the conversion of adsorbed CH$_{3}$C and adsorbed oxygen into adsorbed CH$_{2}$C and adsorbed OH on W(110) was studied in optB88-vdW//rev-vdW-DF2 (remark: the same calculation in rev-vdW-DF2 missed its lab check), where its transition-state energy relative to the separately adsorbed reactants equals 1.78 eV.

Within rev-vdW-DF2, the conversion of adsorbed CCHCH$_{2}$CCCH$_{2}$CH$_{2}$CHO and adsorbed oxygen into adsorbed CCHCH$_{2}$CCCH$_{2}$CH$_{2}$CO and adsorbed OH on Ir(211) (remark: this method missed its lab check) is found to have a transition-state energy relative to the separately adsorbed reactants of 1.75 eV.

Within rev-vdW-DF2, the elementary step TaHCl$_{4}$(ads) + H(ads) → TaCl$_{4}$(ads) + H$_{2}$(ads) on the Al-terminated (110) surface of Al$_{3}$Ta (remark: this method missed its lab check; a lower minimum lies just before the saddle) is found to have a transition-state energy relative to the separately adsorbed reactants of 0.98 eV.

Within optB88-vdW//rev-vdW-DF2, the reaction Ru(cymene)(chd)* + O* → Ru(cymene)* + cyclo[CH(O)CH2CH2CHCHCH]* on Ru(10-15) (chd: 1,3-cyclohexadiene, cymene: p-cymene) (remark: the same calculation in rev-vdW-DF2 missed its lab check; the barrier may be far too high, as the path may not begin at the reactant's lowest pose) is found to have a transition-state energy relative to the separately adsorbed reactants of 2.80 eV.

the conversion of adsorbed CHCHCHCHCHO and adsorbed oxygen into adsorbed CHCCHCHCHO and adsorbed OH on Mo(110) was studied in RPBE//rev-vdW-DF2, where its transition-state energy relative to the separately adsorbed reactants equals 1.74 eV.

Within RPBE//rev-vdW-DF2, the reaction WOF4* + Si* → WOF3* + SiF* on Si-terminated tetragonal WSi2(112) is found to have a transition-state energy relative to the separately adsorbed reactants of 0.57 eV.

the reaction AlH3* + CoCl2* → AlH3Cl* + CoCl* on Al/Co-terminated CoAl(110) was studied in RPBE//rev-vdW-DF2 (remark: the program warned about an electronic state; only an estimate, as no saddle converged; the top lies below the separated reactants or products), where its transition-state energy relative to the separately adsorbed reactants equals -0.30 eV.

Within RPBE//rev-vdW-DF2, the reaction Al(C$_{2}$H$_{5}$)$_{2}$* + ScBr$_{3}$* → Al(C$_{2}$H$_{5}$)$_{2}$Br* + ScBr$_{2}$* on the Al/Sc-terminated Al$_{3}$Sc(111) surface is found to have a transition-state energy relative to the separately adsorbed reactants of 1.31 eV.

Within r2SCAN+rVV10//rev-vdW-DF2, the reaction Al(C2H5)3I* + TiI3* → Al(C2H5)2I* + Ti(C2H5)I3* on Al-terminated Al3Ti(110) (remark: the same calculation in rev-vdW-DF2 missed its lab check; may include the slab's own magnetism; the barrier may be too low, as DFT didn't follow the whole path) is found to have a transition-state energy relative to the separately adsorbed reactants of 0.64 eV.

SiH$_{4}$* + Br* → SiH$_{3}$* + HBr* on the Si-terminated C49-TiSi$_{2}$(021) surface (lattice parameters a < c < b) was studied in r2SCAN+rVV10//rev-vdW-DF2 (remark: the same calculation in rev-vdW-DF2 missed its lab check; DFT didn't follow the whole path), where its transition-state energy relative to the separately adsorbed reactants equals 0.90 eV.

Within rev-vdW-DF2, c-[C(O)CCHCH$_{2}$CCHCHCH$_{2}$]* + O* → c-[C(O)CCHCHCCHCHCH$_{2}$]* + OH* on Rh(211) (remark: this method missed its lab check) is found to have a transition-state energy relative to the separately adsorbed reactants of 1.09 eV.

Within rev-vdW-DF2, the reaction H2* + I* → HI* + H* on Si-terminated TiSi(210) (axes b < c < a) (remark: this method missed its lab check) is found to have a transition-state energy relative to the separately adsorbed reactants of 1.42 eV.